{"compound": "Pt2Mo-type VNi2", "space_group": "Immm", "system": "-1.5% biaxial strain in the (010) plane", "method": "GGA-PBEsol", "first-shell Ni bond distance (max.) [Å]": 2.507, "(010) out-of-plane strain [%]": 1.986}
{"compound": "Pt3Ni5Ge3Si5", "space_group": "Pm", "system": "+0.5% biaxial strain in the (001) plane", "method": "GGA-PBEsol", "first-shell Ni bond distance (max.) [Å]": 2.978, "(001) out-of-plane strain [%]": -0.562}
{"compound": "Mn-Co-Ni compound Mn2CoNi", "space_group": "Pmmm", "system": "P = 4 GPa", "method": "GGA-PBE", "first-shell Ni bond distance (max.) [Å]": 2.504, "relative volume variation [%]": -2.261}
{"compound": "Ni4B3", "space_group": "Pnma", "method": "r²SCAN", "first-shell Ni bond distance (max.) [Å]": 2.607}
{"compound": "manganese nickel nitride (Mn2Ni2N)", "space_group": "Cmmm", "system": "P = 3 GPa", "method": "GGA-PBE", "first-shell Ni bond distance (max.) [Å]": 1.922, "relative volume variation [%]": -1.622}
{"compound": "Fe-Ni compound Fe4Ni", "space_group": "Fmmm", "system": "(001)-plane biaxial strain: -1.5%", "method": "LDA", "first-shell Ni bond distance (max.) [Å]": 2.381, "(001) out-of-plane strain [%]": 1.213}
{"compound": "Y-Zr-Ni-Al compound YZr2Ni3Al3", "space_group": "Imm2", "system": "(001)-plane biaxial strain: -2.4%", "method": "GGA-PBE", "first-shell Ni bond distance (max.) [Å]": 2.794, "(001) out-of-plane strain [%]": 2.193}
{"compound": "platinum nickel silicide (PtNiSi2)", "space_group": "Pmc2_1", "system": "uniaxially strained by -2.4% along [010]", "method": "GGA-PBEsol", "first-shell Ni bond distance (max.) [Å]": 2.755, "mean transverse strain ε_trans [%]": 0.824}
{"compound": "Co-Ni-Cu compound CoNiCu2", "space_group": "Imm2", "system": "uniaxially strained by +1.5% along [001]", "method": "GGA-PBEsol", "first-shell Ni bond distance (max.) [Å]": 2.516, "mean transverse strain ε_trans [%]": -0.478}
{"compound": "La3Ni4Si4", "space_group": "Immm", "system": "-0.5% biaxial strain in the (001) plane", "method": "GGA-PBEsol", "first-shell Ni bond distance (max.) [Å]": 2.370, "(001) out-of-plane strain [%]": 0.505}
{"compound": "magnesium nickel phosphide (MgNi2P)", "space_group": "Pnma", "system": "uniaxially strained by -1% along [001]", "method": "GGA-PBEsol", "first-shell Ni bond distance (max.) [Å]": 2.812, "mean transverse strain ε_trans [%]": 0.303}
{"compound": "Ag-Ni-Sn compound Ag5NiSn2", "space_group": "Pmm2", "system": "uniaxially strained by -2% along [100]", "method": "LDA", "first-shell Ni bond distance (max.) [Å]": 2.977, "mean transverse strain ε_trans [%]": 0.801}
{"compound": "Pd-Ni-In compound PdNi6In5", "space_group": "Imm2", "system": "(001)-plane biaxial strain: +1%", "method": "GGA-PBEsol", "first-shell Ni bond distance (max.) [Å]": 2.719, "(001) out-of-plane strain [%]": -0.871}
{"compound": "Mn2Fe2PdNi3", "space_group": "Pmmm", "system": "-1.5% uniaxial strain along [010]", "method": "GGA-PBE", "first-shell Ni bond distance (max.) [Å]": 2.683, "mean transverse strain ε_trans [%]": 0.574}
{"compound": "Ni-Al compound Ni5Al3", "space_group": "Cmmm", "system": "(001)-plane biaxial strain: -1%", "method": "GGA-PBEsol", "first-shell Ni bond distance (max.) [Å]": 2.894, "(001) out-of-plane strain [%]": 0.950}
{"compound": "platinum nickel silicide (PtNi3Si4)", "space_group": "Cmc2_1", "system": "uniaxially strained by -1.6% along [010]", "method": "GGA-PBE", "first-shell Ni bond distance (max.) [Å]": 2.775, "mean transverse strain ε_trans [%]": 0.531}